Crystal	Symmetry	System	Functional	Remark	Result
tetragonal CoRhY2C	P4/mmm, #123	v_Co (q = 0) center, supercell of 30 atoms	r2SCAN	-	density of states N(E) averaged over approximately EF ± 0.4 eV 0.597 states/eV per atom
hexagonal SnAgNb4C2	P-6m2, #187	Sn_i (q = 0) center, 32-atom supercell, elemental reference states	r2SCAN	-	energy of formation 0.04 eV
rhombohedral Ga2In2BAs5	R3m, #160	Si_As center (next to 1 Ga and 3 In), 5% Si substitution	OFR2	-	density of states N(E) averaged over approximately EF ± 0.4 eV 0.102 states/eV per atom
Ta16AgAu	C2/m	-	HSE06	doubtful: it includes the strain energy of another functional's geometry	mixing energy relative to Ta8Au and Ta8Ag in the I4/mmm structure -2.252 meV/atom
SiGe	P1	Bi substituting for Si (site 6 of 7), 1 in 14	LDA	doubtful: it includes the strain energy of another functional's geometry	substitutional energy 1.37 eV
tetragonal AgMg2BaSi	I4mm, #107	v_Ag (q = 0) center, 25-atom supercell, elemental reference states	MACE-MPA-0 (machine-learned potential)	-	energy of formation 1.08 eV
PtBr2I2	P-1	neutral Br vacancy (site 2 of 2), 30-atom cell	LDA	-	total spin magnetic moment of the cell 1 Bohr magnetons; largest on-site spin moment 0.340 Bohr magnetons
CdI2-type calcium diiodide	P-3m1, #164	atomically thin sheet, layer count 1	HSE06+D3	-	conduction-band effective mass 0.57 m_0
monoclinic NiAuBaF6	C2, #5	-	r2SCAN	-	cell volume per atom 16.9 Å3/atom
AlLiP2S6	-	Se_P center in a sheet, substituted fraction x = 1/8	MS0	doubtful	EA 4.72 eV
tetragonal TaCaNO2	I4/mcm, #140	(100) slab, t_film = 10.9 Å	WC	doubtful: it includes the strain energy of another functional's geometry	specific surface energy 1.31 J m⁻²
tetragonal NiPdPtFe	I-4m2, #119	(100) slab, t_film = 5.7 Å	HSE06	doubtful: it includes the strain energy of another functional's geometry	specific surface energy 1.76 J m⁻²
tetragonal AlRh2Mo	P4/mmm, #123	-	PBEsol	-	density of states N(E) averaged over approximately EF ± 0.2 eV 0.378 states/eV per atom; Fermi velocity averaged over the Fermi surface 5.257 10⁵ m/s; modulus of rigidity (Hill average) 142.9 GPa; isotropic Young's modulus in the Voigt–Reuss–Hill (VRH) scheme 360.6 GPa; elastic modulus C11 476.5 GPa; elastic modulus C12 101.7 GPa
WPt14Pd	P4/mmm	neutral Pt vacancy (site 4 of 5), 32-atom cell, from the pure elements	LDA	doubtful: it includes the strain energy of another functional's geometry	energy of formation 1.99 eV
triclinic BaI4	P-1, #2	(100) slab, t_film = 11.5 Å	optB88-vdW	-	calculated band gap 1.48 eV
Mg16PSe15	Imm2	-	HSE06	-	lattice parameter a 10.07 angstrom; unit-cell parameter b 17.12 angstrom; length of lattice vector c 10.19 angstrom